At the harmonic transition-state theory on optB88-vdW//rev-vdW-DF2 level, the dissociation of adsorbed CNH into adsorbed CN and H on Ru(101̄5) (remark: the same calculation in rev-vdW-DF2 missed its lab check on barriers) shows a log10 of the forward rate constant in s⁻¹ (200 °C) of 2.7, a log10 of the forward rate constant in s⁻¹ (300 °C) of 4.6, a log10 of the forward rate constant in s⁻¹ (400 °C) of 5.9 and a log10 of the backward rate constant in s⁻¹ (300 °C, per site at unit coverages) of 1.4.
According to harmonic transition-state theory on rev-vdW-DF2, loss of one H atom from adsorbed CF₂CCHC(CF₂)OH to the surface, forming CF₂CCHC(CF₂)O* and H*, on Al-terminated CuAl₂(001) (θ phase) (remark: this method missed its lab check on barriers) has a log10 of the forward rate constant in s⁻¹ (200 °C) of 6.1, a log10 of the forward rate constant in s⁻¹ (300 °C) of 7.4, a log10 of the forward rate constant in s⁻¹ (400 °C) of 8.2, a log10 of the backward rate constant in s⁻¹ (300 °C, per site at unit coverages) of -0.8 and a log10 of the reaction probability per collision from the gas (300 °C) of 0.0.
At the harmonic transition-state theory on optB88-vdW//rev-vdW-DF2 level, the dissociation of adsorbed SiHF₃ into adsorbed SiHF₂ and F on Rh(211) (remark: the same calculation in rev-vdW-DF2 missed its lab check on barriers; it probably has a faster way to split; DFT didn't follow the whole path) shows a log10 of the forward rate constant in s⁻¹ (200 °C) of 5.0, a log10 of the forward rate constant in s⁻¹ (300 °C) of 6.2, a log10 of the forward rate constant in s⁻¹ (400 °C) of 7.0, a log10 of the backward rate constant in s⁻¹ (300 °C, per site at unit coverages) of 7.7 and a log10 of the reaction probability per collision from the gas (300 °C) of -6.5.
According to harmonic transition-state theory on optB88-vdW//rev-vdW-DF2, the reaction MoCp(CO)2* → MoCp(CO)* + CO* on Mo(110) (remark: the same calculation in rev-vdW-DF2 missed its lab check on barriers) has a log10 of the forward rate constant in s⁻¹ (200 °C) of 3.6, a log10 of the forward rate constant in s⁻¹ (300 °C) of 5.2 and a log10 of the forward rate constant in s⁻¹ (400 °C) of 6.4.